Computed values

PBEsol run on AuCu2 [I4/mmm] finished: enthalpy of formation = -0.03 eV/atom
r²SCAN run on Pt2Sn3 [P6_3/mmc] finished: enthalpy of formation = -0.51 eV/atom
RPBE run on Mn5Se8 [C2/m] (remark: doubtful: it includes the strain energy of another functional's geometry) finished: enthalpy of formation = -0.30 eV/atom
PBE run on PbSiGe2 [R3m] finished: enthalpy of formation = 0.24 eV/atom